Calculated properties

## the reaction Si(CH3)(CHCH2)* → SiCH3* + CH2CH* on Al/Cu-terminated θ-CuAl2(101)
rev-vdW-DF2 results
remark: not checked against measurements; the surface itself rearranges
reaction energy (each species adsorbed separately): -0.07 eV

## cubic CdTe [F-43m], in shear on (001) along [100], other stresses relaxed
r²SCAN results
shortest Cd-Te distance (among the unstrained crystal's neighbours, at the highest stress): 2.84 Å
longest Cd-Te distance (among the unstrained crystal's neighbours, at the highest stress): 2.92 Å

## β-Ga2O3, Al–vacancy defect pair (Al_Ga–v_O), on the Ga site with 6 O neighbours at a mean 2.00 Å and the O site with 3 Ga neighbours at a mean 1.87 Å, net spin 1 μB at charge +1 and 0 μB at charge 0, in a metastable form at charge +1
r²SCAN results
remark: one charge is never the lowest (negative U); the pair isn't bound at some charges; this method missed its lab check
transition level above valence band (+1/0): 1.17 eV
transition level below conduction band (+1/0): 1.85 eV

## In-Ga-O in the amorphous phase (In:Ga at. ratio 2:1), O atom (bonded to 3 In and 1 Ga at 2.06 to 2.34 Å), defect-free, quenched sample 5
HSE06 on r²SCAN geometries results
remark: such values missed their lab check; a learned potential made the glass
quadrupole coupling C_Q of ¹⁷O: 1.72 MHz

## the reaction Al(CH3)2Cl* → Al(CH3)Cl* + CH3* on Al/Co-terminated CoAl(110) precovered with 3.3 CH2CHCH2 per nm², 0.91 nm² cell
r²SCAN+rVV10//rev-vdW-DF2 results
remark: the same calculation in rev-vdW-DF2 missed its lab check on clean surfaces' barriers; the barrier may be too high, as the path starts above the reactants' lowest state; the saddle has no imaginary mode on a rigid slab; the slab's lower magnetic state isn't used
activation barrier from the adsorbed reactant: 0.63 eV
energy of the transition state relative to the gas-phase reactant: -1.20 eV
energy of the transition state less that on the clean surface, both relative to the gas: 0.43 eV

## S diffusion along the coincidence interface of Rh(111) with TiN(001), matched at 16:11 surface cells, rotated by 4.3°, TiN strained by 2.4% and -0.8%
PBEsol results
remark: the same calculation in r2SCAN missed its lab check; an idealized interface
segregation energy from its most stable site in bulk Rh (negative if bound): -1.34 eV

## diamond (C), S–C defect pair (S_C–C_i), in its lowest form at each charge
HSE06 results
lowest principal value of the elastic dipole (positive if it expands the crystal) (charge +2, Fermi level at the valence band top): 27.9 eV
middle principal value of the elastic dipole (positive if it expands the crystal) (charge +2, Fermi level at the valence band top): 46.6 eV
highest principal value of the elastic dipole (positive if it expands the crystal) (charge +2, Fermi level at the valence band top): 70.1 eV

## unsupported (001) nanosheet comprising 6 cationic layers of m-ZrO2 (P21/c), 2×1 cell, bare, doped with 1 Al for Zr and 1 F for O per 54 Å² cell, dopants in the outermost cation layer
r²SCAN+rVV10 results
remark: this method missed its lab check
segregation energy from the film's middle (negative if favorable): -1.684 eV per Al

## ordered Hf0.5Zr0.5O2 [Cmmm], Ce dopant on a Hf site (Ce_Hf)
DD-RSH-CAM results
remark: not checked against measurements
emission width at 300 K (hole capture at charge -1): 0.79 eV

## clean Cu2O(111) surface, etch step SOCl2(g) → Cl (on 1 Cu) + SOCl (on 3 Cu), with the surface's Cu-Cu and Cu-Cu formed, and Cu-Cu, Cu-Cu, Cu-Cu and Cu-Cu parted (SOCl2 breaking its S-Cl bond), 1.24 nm² cell
r²SCAN+rVV10 results
remark: the surface is metastable, as it has a lower form
highest occupied level of the slab (before the step, relative to vacuum): -5.19 eV
lowest unoccupied level of the slab (before the step, relative to vacuum): -4.31 eV
change in the cell's outward dipole (with the products adsorbed, from the surface before the step): -0.26 e Å

## non-crystalline In–Ga–Zn oxide with [In]:[Ga]:[Zn] = 4:2:3, O atom (bonded to 1 In, 2 Ga and 1 Zn; 2.97 Å from the defect) at an O vacancy with one H 3.4 Å away (charge -1; as H on metal; the missing O was bonded to 1 In, 1 Ga and 2 Zn; the metals nearest to the vacant site are In at 1.4 Å, In at 2.1 Å, In at 2.1 Å, Zn at 3.0 Å and Ga at 3.4 Å)
LAK on r²SCAN geometries results
remark: such values missed their lab check; a learned potential made the glass; metals trap two of the electrons, and in HSE06 such forms are almost never as stable as charge +1
quadrupole coupling C_Q of ¹⁷O: 2.57 MHz

## reaction 9 Cu(acac)2(g) + 22 Al(CH3)3(g) → Cu9Al4(s) + 18 Al(acac)(CH3)2(g) + 30 CH3(g), acac: acetylacetonate
RPBE//rev-vdW-DF2 results
remark: this method missed its lab check, putting depositions too far uphill
electronic reaction energy: 5.67 eV
reaction free energy with each gas at 1 bar (200 °C): -5.56 eV
reaction free energy with each gas at 1 bar (300 °C): -7.47 eV
reaction free energy with each gas at 1 bar (400 °C): -9.37 eV